First-principles data

ZnTe, (10-10) thin film, film thickness ~11 Å by HSE06@PBE => ionization energy 5.7 eV
Si7C (#146) by PET-OMat-S (machine-learned potential) => ΔEf 0.3 eV atom⁻¹
TaMoS4 (Pm), sheet, 1 layer by PBE+D3(BJ) => ΔEf -1.0 eV atom⁻¹
ordered Bi2Te1.5Se1.5 (#166) by LDA => VRH shear modulus G 26.46 GPa, E_VRH 66.96 GPa, elastic stiffness coefficient c11 91.34 GPa, elastic stiffness coefficient c12 26.14 GPa, elastic stiffness coefficient c13 35.03 GPa, elastic stiffness coefficient c33 58.93 GPa
ordered Ga0.5Al0.5As, (11-20) thin film, ~8 Å thick ({110} of the parent cubic lattice) by GGA-PBE => electron affinity 4.0 eV
AgCuAl, (100) thin film, thickness ~8 Å, Pt replacing the outermost Ag atoms by GGA-PBE => workfunction 4.5 eV
FeTaO4 (Cmcm) by SCAN => net magnetization 0.8 μB/atom
zinc-blende InSb (F-43m), (110) surface, 9.4 Å film by PW91 => electron affinity 3.7 eV; vs observed: electron affinity = 4.59 eV (single crystal, (110) face, photoelectric threshold minus gap)
CdO (Fm-3m), (001) surface, 21.5 Å film by GGA-PBE => nearest-neighbor distance averaged over all atoms 2.387 angstrom, separation of the film's two opposite outermost atomic planes 19.14 angstrom, shortest nearest-neighbor distance 2.378 angstrom
CaH2O2, two-dimensional (2D) nanosheet by HSE06@PBE => electron affinity 1.0 eV
3C-SiC (F-43m), (110) surface, 20.1 Å film, hydrogen-capped by GGA-PBE => ionization energy 5.0 eV
L21 NbRu2Al, neutral Ru vacancy defect, supercell of 32 atoms by r²SCAN => density of states N(E) averaged over approximately EF ± 0.4 eV 0.297 states/eV per atom
WMoN2 (P-3m1), (10-10) surface, 4.9 Å film by GGA-PBEsol => nearest-neighbor distance averaged over all atoms 2.079 angstrom, separation of the film's two opposite outermost atomic planes 3.662 angstrom, shortest nearest-neighbor distance 2.075 angstrom
NbWS3Se (#156), neutral S vacancy defect (site 3 of 3), 24-atom host supercell, chemical potentials taken from the elemental phases by PBE+D3(BJ) => E_f 2.9 eV
Ti2SiTe6 (#12) by GGA-PBE => shortest nearest-neighbor distance 2.720 angstrom
WMoTe4 (Cm), sheet, 3 layers by AM05 (remark: doubtful) => ionization energy 4.7 eV
PtS2 (P-3m1), sheet, 3 layers by optB88-vdW => energy of cleavage 0.5 J/m2
ordered Hf2.5Zr0.5SiO8 (#119) by MACE-MPA-0+D3(BJ) (machine-learned potential) => bulk modulus 244 GPa
ordered CdSe0.1S0.1Te0.8 (#6) by TPSS (remark: doubtful: it includes the strain energy of another functional's geometry) => excess enthalpy over a mechanical mixture of R3m Cd5STe4 and R3m Cd5SeTe4 -0.389 meV per atom
CsCl-type MgRh (#221) by LDA => average electron speed at the Fermi level 5.570 10⁵ m/s
MgSiO3 (#12) by GGA-PBEsol => calculated minimum direct band gap 4.602 eV; vs observed: MgSiO3 (enstatite, Pbca): band gap = 8.8 eV (300 K, normal-incidence specular reflectance)
TiTaSiGe (#31) by GGA-PBE => density of states N(E) averaged over approximately EF ± 0.2 eV 0.626 states/eV per atom
Ca3PCl3 perovskite, neutral Cl vacancy defect, 28-atom host supercell, chemical potentials taken from the elemental phases by MACE-MPA-0 (machine-learned potential) => E_f 4.3 eV
Ag, (0001) thin film, thickness ~7 Å, Cu replacing the outermost Ag atoms by PBE+D4 => workfunction 4.5 eV